We ran HSE06 on C$_{14}$H$_{10}$N$_{2}$O$_{9}$Zn in C2/c, No. 15 and found that its computed direct band gap is 4.37 eV and its computed energy gap including spin-orbit interaction is 4.37 eV.

When the La-Pd-Ga compound La$_{3}$Pd$_{7}$Ga$_{2}$ in I4/mmm, No. 139 is calculated with r2SCAN, the λ at the reflectance dip is 490 nm and the reflectance at the dip minimum is 45 %.

When the Sc-Ag-In compound ScAgIn$_{2}$ in P4/mmm, No. 123 is calculated with r2SCAN, the elastic modulus c$_{11}$ is 116 GPa, the elastic modulus c$_{12}$ is 53.7 GPa, the elastic modulus c$_{13}$ is 59.1 GPa, the elastic modulus c$_{33}$ is 115 GPa, the elastic modulus c$_{44}$ is 45.5 GPa and the elastic modulus c$_{66}$ is 43.5 GPa.

We ran r2SCAN on Mg2Ga2Al in P4/mbm and found that its Ga–Ga nearest-neighbor distance is 2.53 Å, its NN Ga–Al separation is 2.62 Å and its NN Mg–Ga separation is 2.80 Å.

We ran r2SCAN on BaBeP$_{2}$O$_{7}$ in P$\bar{1}$, No. 2 and found that its energy above the ground-state hull is 1 meV/atom, its E$_{coh}$ is 5.80 eV atom⁻¹ and its crystallographic density D$_{x}$ is 3.88 g cm⁻³.

We ran r2SCAN on Rh5AgIn4 in P4/mmm and found that its formation energy per atom is -0.4 eV atom⁻¹.

When potassium manganese protactinium selenide (KMnPaSe$_{4}$) in P2$_{1}$/m, No. 11 is calculated with r2SCAN+rVV10, the NN Mn–Se separation is 2.42 Å, the NN Pa–Se separation is 2.78 Å and the NN K–Se separation is 3.13 Å.

We ran HSE06 on Ba(O$_{2}$)$_{3}$ in C2/c, No. 15 and found that its computed VBM–CBM gap is 0.7 eV.